Calculated properties

Task: estimate the HSE06 hybrid DFT result for triclinic Rb2K4Tl2SeCl7 (space group P1) (long dopant–dopant distance).
Answer: d_min(Se–Se) 4.947 angstrom

Task: estimate the r2SCAN meta-GGA result for orthorhombic YFe4P10Se2 (space group Imm2) (closely spaced impurity pair).
Answer: d_min(Se–Se) 2.461 angstrom

Task: estimate the r2SCAN meta-GGA result for monoclinic Li18Th9As16Se2 (space group C2/m) (closely spaced impurity pair).
Answer: d_min(Se–Se) 4.255 angstrom

Task: estimate the HSE06 hybrid DFT result for hexagonal Y3CuSnSeS6 (space group P63) (long dopant–dopant distance).
Answer: d_min(Se–Se) 6.487 angstrom